Simulation summary

With HSE06+D3(BJ), we obtain for Ti$_{2}$S$_{4}$Br$_{3}$Cl (#1) a calculated smallest direct gap of 1.908 eV, a hole mass (harmonic mean over directions) of 1.403 m_e, a shear modulus (Hill average) of 17.85 GPa, a Young's modulus (Hill average) of 44.42 GPa and a Poisson's ratio (Hill average) of 0.244.